Calculated properties

When Pb2HfTiO6 (P4mm) (at 20 GPa) is calculated with PBE, the relative volume variation is -11.55 %.

We ran PBE on hexagonal Co4MgGe (P-6m2) (at 10 GPa) and found that its relative volume variation is -5.894 %.

When paraelectric LiNbO3 (at 20 GPa) is calculated with PBE, the relative volume variation is -10.06 %.

We ran PBEsol on ZrNb5N6 (R32) (at 3 GPa) and found that its relative volume variation is -0.898 %.

When InBSb2 (R3m) (at 1 GPa) is calculated with r2SCAN, the relative volume variation is -1.775 %.

When tetragonal TiNbO4 (P-4m2) (at 1.5 GPa) is calculated with PBEsol, the relative volume variation is -0.857 %.

When LaLuAl2O6 (I-42m) (at 1.5 GPa) is calculated with PBE, the relative volume variation is -0.775 %.

When Bi-2212 (Bi2Sr2CaCu2O8) (I4/mmm) (at 1.5 GPa) is calculated with PBE+D3(BJ), the relative volume variation is -1.668 %.

We ran PBEsol on layered perovskite Sr2MoO4 (I4/mmm) (at 2 GPa) and found that its relative volume variation is -1.288 %.

We ran PBEsol on α-WO3 (P4/ncc) (at 4 GPa) and found that its relative volume variation is -4.917 %.

When tetragonal Zr2Pd3AlCl2 (I-4m2) (at 1.5 GPa) is calculated with PBE+D3(BJ), the relative volume variation is -2.648 %.

We ran PBEsol on trigonal Pt4Au3Ag2Sn3 (P-3m1) (at 6 GPa) and found that its relative volume variation is -3.652 %.

We ran PBEsol on rhombohedral MgZnSe2 (R3m) (at 4.5 GPa) and found that its relative volume variation is -6.750 %.

When tetragonal La2MnAlO6 (P4/mmm) (at 16 GPa) is calculated with PBEsol, the relative volume variation is -7.544 %.

When hexagonal ThRh2 (P6_3/mmc) (at 1.5 GPa) is calculated with r2SCAN, the relative volume variation is -0.945 %.

We ran PBEsol on trigonal Hf5MoC4 (P-3m1) (at 8 GPa) and found that its relative volume variation is -4.520 %.